Computed values

Formula & Space group & System & Theory & Remark & Result \\
\hline
gaseous CoCl2(SMe2) & - & name: dichloro(dimethyl sulfide)cobalt & ωB97M-V without VV10//ωB97X-D3(BJ) & - & dipole moment 5.77 D \\
the gas-phase ion-pair formation e⁻ + GaCl(OiPr) → Ga(OiPr)⁺ + Cl⁻ + e⁻ & - & - & PBE0-D3(BJ)//ωB97X-D3(BJ) & not checked against measurements & thermochemical threshold energy at 0 K 7.38 eV \\
gaseous SiH2F(NsBu2) & - & name: (di-sec-butylamino)fluorosilane & ωB97M-V without VV10//ωB97X-D3(BJ) & not checked against measurements & mean static electronic polarizability 19.5 Å³ \\
amorphous indium-zinc oxide (1:3 In:Zn) & - & O atom (neighbours In at 2.13 Å (which has 6 O), In at 2.15 Å (6 O), In at 2.16 Å (6 O), Zn at 2.28 Å (3 O); 3.62 Å from the defect) at an O vacancy (charge 0; the missing O was bonded to 1 In and 3 Zn; nearest metals Zn at 1.7 Å, Zn at 1.9 Å, In at 2.2 Å, Zn at 2.4 Å and Zn at 3.1 Å) & r2SCAN ΔSCF & not checked against measurements; a learned potential made the glass; it may ionize in a larger cell & core-level O 1s binding-energy shift (relative to its element's mean in the defect-free film) -0.37 eV \\
rutile GeO2 & P42/mnm & As on Ge's site, with the pure elements as reservoirs & rev-vdW-DF2 with HSE06 band edges & not checked against measurements & formation energy with Fermi level in mid gap 1.35 eV; most stable charge with Fermi level in mid gap 1 e \\
Au$_{2}$Bi & Fd$\bar{3}$m & after r2SCAN structural relaxation & LAK + Boltzmann transport with a constant relaxation time & the same calculation in r2SCAN missed its lab check on Hall coefficients for a constant mean free path & ordinary weak-field Hall coefficient at 295 K (negative if electron-like) 0.647 ×10⁻¹⁰ m³/C \\
aqueous half-reaction [SbOF2(OH)3]²⁻ + 2 H⁺ + 2 e⁻ ⇌ [SbF2(OH)3]²⁻ + H2O & - & - & PBE0-D3(BJ)/SMD//B3LYP-D4 with no outer waters & the same calculation in ωB97M-V/SMD missed its lab check; the method's mean absolute error on like measurements is 0.38 V & standard reduction potential vs SHE 0.46 V \\
wurtzite Al$_{0.75}$Sc$_{0.25}$N containing 8.33 at.% gadolinium relative to total cations & - & σ = 0, single SQS configuration, Al$_{32}$Sc$_{12}$Gd$_{4}$N$_{48}$ & DFT-r2SCAN & not checked against measurements & lattice constant a 3.288 Å; lattice constant c 5.066 Å \\
single layer of 2H-MoTe$_{2}$ in vacuum with two adjacent tellurium atoms missing from the same plane & - & - & DFT-HSE06 & the spin is unsure; such sites, shapes and spins missed their lab check & net spin moment (charge -2) 4 μB \\
self-trapped holes (a peroxide at charge +2) in amorphous In-Ga-Zn oxide (In:Ga:Zn = 2:1:2) & - & on atoms within a few Å of an O site at the top of the valence band, originally bonded to Zn at 1.98 Å, In at 2.13 Å, In at 2.14 Å & HISS & a learned potential made the glass; not checked against measurements, and a related check on crystals missed; a single hole may be bound too weakly; one site in one model; includes a lasting rearrangement of the glass & effective correlation energy U -0.79 eV \\
the gas-phase reaction InMe2(SiMe3) → InMe2 + SiMe3 & - & - & a collision-limit estimate on r2SCAN-D4//PBE0-D3(BJ) & not checked against measurements & log10 of an upper bound on the high-pressure rate constant in s⁻¹ (200 °C) -7.5; log10 of an upper bound on the high-pressure rate constant in s⁻¹ (300 °C) -2.9; log10 of an upper bound on the high-pressure rate constant in s⁻¹ (400 °C) 0.2 \\
diffusion of the Si self-interstitial in bulk C11b MoSi2 & - & - & DFT-PBEsol & not checked against measurements & migration barrier 0.41 eV \\
cation-deficient wurtzite Zn$_{0.67}$Mg$_{0.33}$O with 4.17% of cation sites vacant to compensate Al on 8.33% of cation sites & - & σ = 0, single SQS configuration, Zn$_{26}$Mg$_{16}$Al$_{4}$O$_{48}$ & r2SCAN+rVV10 & not checked against measurements & lattice constant a 3.230 Å; lattice constant c 5.079 Å \\
Ta(NMe2)5 adsorbed on amorphous SiO2 with 4.1 OH per nm² & - & associative (non-dissociative) adsorption at 0.69 nm⁻² & r2SCAN+rVV10 & one small patch, and a learned potential made the glass; the surface is metastable, as it has a lower form; at best metastable, as a reacted form is lower in r2SCAN+rVV10 & shortest hydrogen bond (O-H···N, from the surface's H to the acceptor) 1.68 Å; largest change in Ta-N bond length on adsorption 0.076 Å; largest change in C-N bond length on adsorption 0.016 Å \\
interstitial hydrogen in amorphous gallium zinc oxide (Ga:Zn = 1:1) & - & - & HSE06 (relaxed in HSE06) & a learned potential made the glass; not checked against measurements; the RPA puts such levels lower in energy & standard deviation over sites of the transition level (+1/-1, counting only the hydride at -1) 0.18 eV \\
gas-phase negative ion formation via e⁻ + SnH$_{3}$I → SnH$_{3}$ + I⁻ & - & - & r2SCAN-D4//ωB97X-D3(BJ) & not checked against measurements & thermochemical threshold energy at 0 K -0.29 eV \\
(001)-oriented polar orthorhombic Hf$_{0.5}$Zr$_{0.5}$O$_{2}$ (space group Pca2_1) between short-circuited (110)-oriented molybdenum electrodes & - & film: ordered alloy of 8 cation planes, electrodes: bcc Mo strained to the film, interfaces: abrupt, single domain, P reference: cubic fluorite, added N at top interface: 1/2 per outermost cation, P direction: away from top interface & LDA on r2SCAN+rVV10 geometries & the same calculation in HSE06 missed its lab check & electron barrier (interface that the polarization points away from) 1.22 eV; electron barrier (interface that the polarization points toward) 1.22 eV; hole barrier (interface that the polarization points away from) 2.77 eV; hole barrier (interface that the polarization points toward) 2.77 eV \\
gaseous Si(CF3)3⁻ & - & singlet, anion of: tris(trifluoromethyl)silicon & ωB97X-D3(BJ) & - & Si-C distance (center to ligand) 1.986 Å; smallest C-Si-C angle 95 degrees; largest C-Si-C angle 96 degrees \\
monoclinic hafnium oxide & P2$_{1}$/c & niobium replacing hafnium (Nb$_{Hf}$), charge -1, spin 1, about C1 symmetry, nucleus: O with 3 Hf at 2.13 to 2.21 Å and 1 Nb at 2.22 Å, 2.22 Å from the atom with the most spin & PBEsol on HSE06 geometries & - & isotropic ¹⁷O hyperfine coupling a 2.17 MHz; axial ¹⁷O hyperfine coupling b (A∥ = a + 2b) -1.80 MHz; quadrupole coupling eQVzz/h of ¹⁷O -0.83 MHz; net spin on the atom (in its Voronoi cell) 0.067 electrons \\
low-density amorphous InGaZnO$_{4}$ (4.75 g/cm³) & - & 24 In atoms, quenched, defect-free, sample ID 3 & LAK on r2SCAN geometries & such values missed their lab check, which had only other elements; a learned potential made the glass & mean size of the quadrupole coupling C_Q of ¹¹⁵In (over all) 202 MHz; mean size of the quadrupole coupling C_Q of ¹¹⁵In (over the 3 bonded to 4 O) 291 MHz; mean size of the quadrupole coupling C_Q of ¹¹⁵In (over the 17 bonded to 5 O) 190 MHz; mean size of the quadrupole coupling C_Q of ¹¹⁵In (over the 4 bonded to 6 O) 189 MHz \\
gaseous Co(Me-amd)2 & - & Me-amd: N,N'-dimethylacetamidinato & PBE0-D3(BJ) & a ground state's spin is unsure & dipole moment 0.02 D; HOMO energy -5.33 eV; computed HOMO-LUMO gap 5.08 eV; zero-point energy 685.8 kJ/mol; standard entropy at 298 K 592 J/(mol K); harmonic wavenumber of the strongest infrared band 1595 cm-1 \\
ZrO$_{2}$ (zirconia) & Pca2$_{1}$ & ruthenium replacing zirconium (Ru$_{Zr}$) & DFT-r2SCAN & the spin is unsure & local moment on the Ru atom (charge -1, in its PAW sphere) 0.86 μB \\
amorphous MoO3 with 4.1 OH per nm² (a model of molybdenum's native oxide) & - & reaction C2H5O* → C2H4O + H* at a full inhibitor layer of ethanol (bound by EtOH + OH* → C2H5O* + H2O; 3.4 per nm²), 1.46 nm² cell & transition-state theory on rev-vdW-DF2//r2SCAN+rVV10 & r2SCAN+rVV10 missed its lab check on layers' densities and losses; an upper limit; from a constrained structure, not a true saddle; one patch of a glass that a learned potential made; the loss may only thin the layer; with estimated vibrations & log10 of the net rate per site in s⁻¹, ignoring competing reactions (150 °C) 0.8; log10 of the net rate per site in s⁻¹, ignoring competing reactions (250 °C) 3.2; log10 of the net rate per site in s⁻¹, ignoring competing reactions (350 °C) 4.9; log10 of the net rate per site in s⁻¹, ignoring competing reactions (450 °C) 6.1 \\
hydroxylated rutile SnO2(110), with 4.7 terminal OH and 4.7 bridging OH per nm² & - & reaction O-H* + SiMe3(NMe2) → O-SiMe3* + HNMe2 (SiMe3(NMe2) = (dimethylamino)trimethylsilane), 1.29 nm² cell, gas at 10 Pa & transition-state theory on HSE06-D3(BJ)//r2SCAN+rVV10 & r2SCAN+rVV10 missed its lab check on sticking probabilities; a lower path may exist; a lower, reacted state exists; sensitive to the slab's thickness & Arrhenius activation energy of the reaction from the adsorbed state (250 °C) 0.81 eV; log10 of the rate constant of the reaction from the adsorbed state in s⁻¹ (250 °C) 3.5; log10 of the reverse rate constant in s⁻¹ (250 °C) 2.0; log10 of the reaction probability per collision (250 °C) -7.2 \\
clean ruthenium (0001) surface & - & reaction SiH2(NEt2)2 → SiH(NEt2)2* + H* (SiH2(NEt2)2 = bis(diethylamino)silane) at a full inhibitor layer of (dimethylamino)trimethylsilane (bound by SiMe3(NMe2) → SiC5H14N* + ½ H2; 1.9 per nm²), 1.57 nm² surface unit cell & r2SCAN+rVV10 & the inhibitors move aside, over an unknown barrier & Bader charge of the reacting Ru atom at the transition state -0.18 e; Bader charge of the reacting Si atom at the transition state 2.06 e; Bader charge of the reacting H atom at the transition state -0.21 e \\
the gas-phase dissociative ionization e⁻ + WOI2 → WI2 + O⁺ + 2 e⁻ & - & - & PBE0-D3(BJ)//ωB97X-D3(BJ) & not checked against measurements & thermochemical threshold energy at 0 K 21.29 eV \\
acac adsorbed on Co/Si-terminated CoSi(100) precovered with 15.4 Si per nm² & - & 1.56 nm² cell, acac: acetylacetonate & optB88-vdW//rev-vdW-DF2 & the same calculation in rev-vdW-DF2 missed its lab check on clean surfaces; the surface itself rearranges; an adsorbed state may be short-lived; the layer is metastable; the clean surface's cell may differ in width & change in adsorption energy from the clean surface (positive if weaker) -0.08 eV \\
Ir(111) with a quarter monolayer of O adsorbed at fcc hollows in a (2×2) pattern & - & C atom (bonded to H, 2 C and Ru, and to Ir of the surface) of intact adsorbed Ru(EtCp)2, θ = 0.98 nm⁻² & r2SCAN ΔSCF on r2SCAN+rVV10 geometries & its lab check passed, but had no case like this; partly dissociated, with a bond stretched by over 18% & core-level C 1s binding energy (from the Fermi level, calibrated to one measured line) 284.89 eV \\
AlAs (aluminum arsenide) & - & silicon replacing aluminum (Si$_{Al}$), under the most favourable growth conditions for the dopant, Δμ_Si = -0.16 eV and Δμ_Al = -1.16 eV relative to the elemental phases & r2SCAN with HSE06 band edges & not checked against measurements & formation energy with Fermi level at valence band top (charge +1) -0.73 eV; formation energy with Fermi level at valence band top (charge -1) 3.61 eV; formation energy with Fermi level in mid gap 0.32 eV \\
MgO (magnesium oxide) & - & complex of a hydrogen interstitial and a magnesium-site vacancy (H$_{i}$–V$_{Mg}$), lowest-energy structure taken separately for each charge & DD-r2SCAN & not checked against measurements & relaxation volume (charge +1, Fermi level at the valence band top) 3.5 Å³; relaxation volume (charge +1, Fermi level at the conduction band bottom) 13.8 Å³ \\
C & Fd-3m & K on C's site, charge +1, 2 unpaired electrons & DFT-r2SCAN & - & distance from K to C (the 2 nearest C) 1.84 Å; stretching force constant between K and C (the 2 nearest C) 18.7 eV/Å²; distance from K to C (the 3rd to 4th nearest C) 2.13 Å; stretching force constant between K and C (the 3rd to 4th nearest C) 12.0 eV/Å² \\
aqueous conversion of [LaF2(H2O)6]⁺ (dodecahedral, singlet) to [LaF2(H2O)5]⁺ (capped trigonal prismatic, singlet) & - & liquid water as the balancing species & ωB97M-V/SMD//B3LYP-D4 with no outer waters & not checked against measurements & standard Gibbs energy change at 25 °C 0.8 kJ/mol \\